DFT results

Calculations on a Ga atom (bonded to 4 O; 3.84 Å from the defect) at an O vacancy with one H 3.4 Å away (charge +1; as H on metal; the missing O was bonded to 1 In and 3 Ga; the metals nearest to the vacant site are Ga at 1.8 Å, Ga at 2.0 Å, Ga at 2.2 Å, In at 2.7 Å and Ga at 3.3 Å) in amorphous indium gallium oxide with an atomic In:Ga ratio of 1:2 with LAK on r2SCAN geometries (remark: such values missed their lab check; a learned potential made the glass) yield a ⁷¹Ga C_Q of 20.2 MHz.

Calculations on a Ga atom (with a share of the trapped electrons; neighbours O at 1.87, 1.99, 2.00 and 2.07 Å; nearest metal Ga at 2.47 Å; 2.6 Å from the defect) at interstitial H (charge -1; as a hydroxyl; nearest metals Zn at 2.4 Å, In at 2.6 Å, Ga at 2.6 Å, Ga at 2.6 Å and Zn at 2.7 Å) in a-InGaZnO (In:Ga:Zn = 1:3:6) with HSE06 on r2SCAN geometries (remark: such values missed their lab check; a learned potential made the glass; metals trap two of the electrons, and in HSE06 such forms are almost never as stable as charge +1) yield a ⁷¹Ga C_Q of -20.8 MHz and an EFG asymmetry parameter η of 0.68.

Calculations on a Ga atom (bonded to 4 O; 3.00 Å from the defect) at an O vacancy holding one H (charge +1; as H on metal; the missing O was bonded to 2 In and 1 Ga; nearest metals Ga at 1.9 Å, In at 2.1 Å, In at 2.4 Å, Ga at 3.0 Å and In at 3.1 Å) in amorphous In-Ga oxide (In:Ga = 2:1) with HSE06 on r2SCAN geometries (remark: such values missed their lab check; a learned potential made the glass) yield a ⁷¹Ga C_Q of -19.0 MHz.

Calculations on a Ga atom (bonded to 4 O; 3.80 Å from the defect) (the lower in coupling of 2 such) at an O vacancy with one H 3.9 Å away (charge -1; as H on metal; the missing O was bonded to 4 Zn; the metals nearest to the vacant site are Zn at 1.6 Å, Zn at 1.8 Å, Zn at 1.9 Å, Zn at 2.1 Å and Zn at 2.9 Å) in amorphous gallium zinc oxide with an atomic Ga:Zn ratio of 1:2 with HSE06 on r2SCAN geometries (remark: such values missed their lab check; a learned potential made the glass; it may ionize in a larger cell; metals trap two of the electrons, and in HSE06 such forms are almost never as stable as charge +1) yield a ⁷¹Ga C_Q of -11.8 MHz.

With DFT-r2SCAN, we obtain for a Ga atom (bonded to 4 O; 3.64 Å from the defect) at an O vacancy (charge +2; the missing O was bonded to 2 In, 1 Ga and 1 Zn; nearest metals Ga at 2.0 Å, In at 2.1 Å, Zn at 2.2 Å, In at 2.2 Å and In at 3.4 Å) in a-InGaZnO (In:Ga:Zn = 3:2:1) (remark: such values missed their lab check; a learned potential made the glass) a ⁷¹Ga C_Q of 13.5 MHz and an EFG asymmetry parameter η of 0.50.

Calculations on a Ga atom (bonded to 4 O; 3.82 Å from the defect) at an O vacancy (charge 0; the missing O was bonded to 2 Ga and 1 Zn; nearest metals Zn at 1.3 Å, Ga at 1.6 Å, Ga at 2.8 Å, Ga at 3.2 Å and Ga at 3.5 Å) in amorphous gallium zinc oxide with an atomic Ga:Zn ratio of 2:1 with LAK on r2SCAN geometries (remark: such values missed their lab check; a learned potential made the glass; includes a lasting rearrangement of the glass) yield a ⁷¹Ga C_Q of -12.7 MHz.

Calculations on a Ga atom (bonded to 5 O; 3.26 Å from the defect) at two interstitial H from a split H2 (charge 0; as one H on metal and a hydroxyl; the metals nearest to either H are Zn at 1.7 Å, Zn at 1.8 Å, Zn at 2.2 Å, In at 2.6 Å and In at 2.8 Å) in amorphous In-Ga-Zn oxide (In:Ga:Zn = 2:1:3) with LAK on r2SCAN geometries (remark: such values missed their lab check; a learned potential made the glass) yield a ⁷¹Ga C_Q of -10.0 MHz.

Calculations on a Ga atom (with a share of the trapped electrons; neighbours O at 1.85, 1.87 and 2.06 Å; nearest metal Ga at 2.47 Å; 1.79 Å from the defect) at an O vacancy holding one H (charge -1; as H on metal; the missing O was bonded to 1 In, 2 Ga and 1 Zn; nearest metals Ga at 1.6 Å, Ga at 1.8 Å, Zn at 2.5 Å, In at 2.8 Å and Ga at 3.3 Å) in amorphous In-Ga-Zn oxide (In:Ga:Zn = 2:3:1) with LAK on r2SCAN geometries (remark: such values missed their lab check; a learned potential made the glass; metals trap two of the electrons, and in HSE06 such forms are almost never as stable as charge +1) yield a ⁷¹Ga C_Q of 36.0 MHz and an EFG asymmetry parameter η of 0.58.

Calculations on a Ga atom (bonded to 5 O; to 4 O without the defect; 3.99 Å from the defect) at an O vacancy holding one H (charge -1; as H on metal; the missing O was bonded to 1 In and 3 Zn; nearest metals Zn at 1.7 Å, Zn at 1.9 Å, In at 2.0 Å, Zn at 2.1 Å and Zn at 3.3 Å) in a-InGaZnO (In:Ga:Zn = 3:1:2) with LAK on r2SCAN geometries (remark: such values missed their lab check; a learned potential made the glass; it may ionize in a larger cell; metals trap two of the electrons, and in HSE06 such forms are almost never as stable as charge +1) yield a ⁷¹Ga C_Q of 21.9 MHz.

Calculations on a Ga atom (bonded to 4 O; 3.55 Å from the defect) at interstitial H (charge -1; as a hydroxyl; nearest metals Ga at 2.4 Å, Zn at 2.6 Å, In at 3.0 Å, Ga at 3.1 Å and Ga at 3.5 Å) in a-InGaZnO (In:Ga:Zn = 1:2:1) with HSE06 on r2SCAN geometries (remark: such values missed their lab check; a learned potential made the glass; it may ionize in a larger cell; metals trap two of the electrons, and in HSE06 such forms are almost never as stable as charge +1; the sign means little, as η is near 1) yield a ⁷¹Ga C_Q of 12.2 MHz.

With HSE06 on r2SCAN geometries, we obtain for a Ga atom (bonded to 4 O; 3.61 Å from the defect) at interstitial H (charge -1; as H on metal; nearest metals Zn at 1.7 Å, Zn at 1.7 Å, Zn at 3.2 Å, Ga at 3.3 Å and Ga at 3.3 Å) in amorphous Ga-Zn oxide (Ga:Zn = 1:1) (remark: such values missed their lab check; a learned potential made the glass; usually not the lowest form at this charge) a ⁷¹Ga C_Q of -13.9 MHz.

Calculations on a Ga atom (bonded to 4 O at 1.79 to 1.96 Å) in a-InGaZnO (In:Ga:Zn = 4:1:1) (pristine, quenched model 7) with r2SCAN with semicore states (remark: such values missed their lab check; a learned potential made the glass) yield a ⁷¹Ga C_Q of -35.8 MHz.

With LAK on r2SCAN geometries, we obtain for a Ga atom (neighbours O at 1.84, 1.89, 1.92 and 2.01 Å; H at 1.71 Å; nearest metal Ga at 2.90 Å; 1.71 Å from the defect) at interstitial H (charge -1; as H on metal; nearest metals Ga at 1.7 Å, Ga at 2.0 Å, In at 3.1 Å, In at 3.1 Å and In at 3.3 Å) in amorphous indium gallium oxide with an atomic In:Ga ratio of 1:1 (remark: such values missed their lab check; a learned potential made the glass; usually not the lowest form at this charge; the sign means little, as η is near 1) a ⁷¹Ga C_Q of -9.5 MHz and an EFG asymmetry parameter η of 1.

Calculations on a Ga atom (bonded to 5 O; 3.70 Å from the defect) at interstitial H (charge -1; as H on metal; nearest metals Ga at 1.5 Å, Zn at 2.0 Å, Ga at 3.0 Å, Ga at 3.3 Å and Ga at 3.3 Å) in amorphous Ga-Zn oxide (Ga:Zn = 5:1) with LAK on r2SCAN geometries (remark: such values missed their lab check; a learned potential made the glass; usually not the lowest form at this charge; includes a lasting rearrangement of the glass; the sign means little, as η is near 1) yield a ⁷¹Ga C_Q of 8.6 MHz.

Calculations on a Ga atom (bonded to 4 O; 3.52 Å from the defect) at interstitial H (charge +1; as a hydroxyl; nearest metals Ga at 2.4 Å, Zn at 2.5 Å, In at 2.9 Å, Zn at 3.0 Å and Ga at 3.3 Å) in InGaZnO4 (amorphous, quench rate = 3 K/ps) with DFT-r2SCAN (remark: such values missed their lab check; a learned potential made the glass; the sign means little, as η is near 1) yield a ⁷¹Ga C_Q of 12.7 MHz and an EFG asymmetry parameter η of 0.92.

Calculations on a Ga atom (bonded to 4 O at 1.82 to 1.86 Å) in a-InGaZnO (In:Ga:Zn = 3:1:1) (pristine, quenched model 8) with LAK on r2SCAN geometries (remark: such values missed their lab check; a learned potential made the glass) yield a ⁷¹Ga C_Q of 14.8 MHz.

Calculations on a Ga atom (bonded to 4 O at 1.79 to 1.88 Å) in amorphous indium gallium oxide with an atomic In:Ga ratio of 1:5 (pristine, quenched model 6) with LAK on r2SCAN geometries (remark: such values missed their lab check; a learned potential made the glass) yield a ⁷¹Ga C_Q of -14.8 MHz.

With LAK on r2SCAN geometries, we obtain for a Ga atom (bonded to 4 O at 1.84 to 1.89 Å) in non-crystalline Ga2O3 (pristine, quenched model 8) (remark: such values missed their lab check; a learned potential made the glass) a ⁷¹Ga C_Q of 9.8 MHz.

With LAK on r2SCAN geometries, we obtain for a Ga atom (bonded to 4 O at 1.82 to 1.88 Å) (the lower in coupling of 2 such) in amorphous In-Ga-Zn oxide (In:Ga:Zn = 1:4:1) (defect-free, quenched sample 8) (remark: such values missed their lab check; a learned potential made the glass) a ⁷¹Ga C_Q of 11.3 MHz.

Calculations on a Ga atom (bonded to 4 O; 2.93 Å from the defect) at an O vacancy holding one H (charge +1; as H on metal; the missing O was bonded to 2 Ga and 1 Zn; nearest metals Ga at 1.8 Å, Zn at 2.2 Å, Ga at 2.9 Å, Zn at 3.1 Å and Zn at 3.2 Å) in amorphous In-Ga-Zn oxide (In:Ga:Zn = 1:1:2) with LAK on r2SCAN geometries (remark: such values missed their lab check; a learned potential made the glass; includes a lasting rearrangement of the glass) yield a ⁷¹Ga C_Q of 22.6 MHz.

Calculations on a Ga atom (neighbours O at 1.79, 1.86 and 1.90 Å; H at 1.59 Å; nearest metal Zn at 3.00 Å; 1.59 Å from the defect) at an O vacancy holding one H (charge -1; as H on metal; the missing O was bonded to 1 Ga and 3 Zn; nearest metals Ga at 1.7 Å, Zn at 1.8 Å, Zn at 2.3 Å, Zn at 2.6 Å and Zn at 3.1 Å) in amorphous gallium zinc oxide with an atomic Ga:Zn ratio of 1:5 with LAK on r2SCAN geometries (remark: such values missed their lab check; a learned potential made the glass; it may ionize in a larger cell; metals trap two of the electrons, and in HSE06 such forms are almost never as stable as charge +1) yield a ⁷¹Ga C_Q of -20.0 MHz and an EFG asymmetry parameter η of 0.61.